{"compound": "ordered Al0.8Ga0.2P0.6As0.4(010) surface", "space_group": "Cm, no. 8", "system": "slab thickness = 3.9 Å", "method": "r2SCAN meta-GGA", "γ_surf [J/m^2]": 0.74}
{"compound": "WPt2Ni2", "space_group": "C2/m", "system": "(001) surface, 8.6 Å film", "method": "HSEsol", "remark": "doubtful: it includes the strain energy of another functional's geometry", "γ_surf [J/m^2]": 2.90}
{"compound": "TaPtCuZn(110) surface", "space_group": "F-43m, no. 216", "system": "slab thickness = 4.3 Å", "method": "r2SCAN+D3(BJ)-ATM+SOC", "remark": "doubtful: it includes the strain energy of another functional's geometry", "γ_surf [J/m^2]": 2.08}
{"compound": "ceria (CeO2)", "system": "(111)-oriented surface, slab thickness = 9.3 Å", "method": "r2SCAN meta-GGA", "γ_surf [J/m^2]": 0.86, "expt.": "CeO2 (Fm-3m): mean surface energy 0.86 J/m² (surface enthalpy, hydrated surface, averaged over facets, calorimetry on nanoparticles)"}
{"compound": "AuAg4(10-11) surface", "space_group": "R-3m, no. 166", "system": "slab thickness = 4.9 Å", "method": "EAM (force field)", "γ_surf [J/m^2]": 1.04}
{"compound": "In2Se", "space_group": "C2/m", "system": "(001) surface, 12.2 Å film", "method": "HSE06 hybrid DFT", "remark": "doubtful: it includes the strain energy of another functional's geometry", "γ_surf [J/m^2]": 0.20}
{"compound": "ScRuIn", "space_group": "P-62m", "system": "(10-10) surface, 4.4 Å film", "method": "DFT-LDA", "remark": "doubtful: it includes the strain energy of another functional's geometry", "γ_surf [J/m^2]": 1.58}
{"compound": "Al2CO", "space_group": "I-42d", "system": "(110) surface, 9.4 Å film", "method": "LAK", "remark": "doubtful: it includes the strain energy of another functional's geometry", "γ_surf [J/m^2]": 2.01}
{"compound": "LaInOSe2(100) surface", "space_group": "P4/nmm, no. 129", "system": "slab thickness = 4.1 Å", "method": "PET-MAD-S 1.6 (machine-learned potential)", "γ_surf [J/m^2]": 0.39}
{"compound": "Co5Ge3(10-11) surface", "space_group": "P63/mcm, no. 193", "system": "slab thickness = 5.6 Å", "method": "PET-OMat-S (machine-learned potential)", "γ_surf [J/m^2]": 1.54}
{"compound": "Y2ZnSn", "space_group": "P21/m", "system": "(010) surface, 8.4 Å film", "method": "r2SCAN meta-GGA", "γ_surf [J/m^2]": 1.15}
{"compound": "Y3Rh2Sn", "space_group": "P4/mmm", "system": "(110) surface, 9.5 Å film", "method": "mBEEF", "remark": "doubtful: it includes the strain energy of another functional's geometry", "γ_surf [J/m^2]": 1.07}
{"compound": "NaRuPb2O6(001) surface", "space_group": "P21/c, no. 14", "system": "slab thickness = 4.0 Å", "method": "r2SCAN meta-GGA", "γ_surf [J/m^2]": 0.74}
{"compound": "TaNi5", "space_group": "C2/m", "system": "(100) surface, 7.6 Å film", "method": "optB88-vdW", "remark": "doubtful: it includes the strain energy of another functional's geometry", "γ_surf [J/m^2]": 2.77}
{"compound": "ordered Ga0.5Al0.5Bi(11-20) surface", "space_group": "R3m, no. 160", "system": "slab thickness = 9.0 Å", "method": "HISS", "remark": "doubtful: it includes the strain energy of another functional's geometry", "γ_surf [J/m^2]": 0.45}
{"compound": "Au5Ag2Al", "space_group": "Pbam", "system": "(100) surface, 11.2 Å film", "method": "HSE06 hybrid DFT", "remark": "doubtful: it includes the strain energy of another functional's geometry", "γ_surf [J/m^2]": 0.95}